DFT results

PBEsol+D3(BJ) run on CuPt-ordered In0.5Ga0.5P (11-20), 8.0 Å slab finished: electron affinity = 4.08 eV